Simulation summary

| compound | space group | case | theory | E_surf [J/m^2] |
|---|---|---|---|---|
| (0 1 0) BaAg2Te2 surface | Pnma, orthorhombic | 6.9 Å thick film | PET-MAD-S 1.6 (machine-learned potential) | 0.5 |